First-principles data

TeSeO4 (No. 9), hole carriers by HSE06 + SOC -> thermoelectric power (TEP) at 900 K with doping of 1e+18 per cubic centimetre 788 μV/K, thermoelectric power (TEP) at 900 K with doping of 1e+19 per cubic centimetre 589 μV/K, thermoelectric power (TEP) at 900 K with doping of 1e+20 per cubic centimetre 391 μV/K, thermoelectric power (TEP) at 900 K with doping of 1e+21 per cubic centimetre 195 μV/K
NdAgPb (No. 186), n-type conduction by r2SCAN + SOC (remark: The undoped crystal's own electrons and holes change the coefficient by 10 μV/K or more up to 10²¹ per cm³ at 300 K, up to 10²¹ at 600 K and up to 10²¹ at 900 K, and the second set's often at heavier doping and lower temperature too. Those values hang on the overlap, and on giving electrons and holes the same relaxation time. r2SCAN can close a real gap. In the DFT code and without spin-orbit coupling, HSE06 gives these bands no gap) -> thermoelectric power (TEP) at 900 K with doping of 1e+18 per cubic centimetre -33 μV/K, thermoelectric power (TEP) at 900 K with doping of 1e+19 per cubic centimetre -33 μV/K, thermoelectric power (TEP) at 900 K with doping of 1e+20 per cubic centimetre -38 μV/K, thermoelectric power (TEP) at 900 K with doping of 1e+21 per cubic centimetre -53 μV/K